Ta on W's site beside an adatom of H in free-standing monolayer 2H-WSe2
functional: r2SCAN+rVV10
remark: the same atoms are lower as another defect; such values missed their lab check
transition level ε(-/0) measured from the VBM: 1.80 eV
transition level ε(-/0) measured down from the CBM: -0.10 eV
vacuum-aligned ε(0/-1): -3.55 eV
transition level ε(2-/-) measured from the VBM: 2.30 eV
transition level ε(2-/-) measured down from the CBM: -0.60 eV
vacuum-aligned ε(-1/-2): -3.04 eV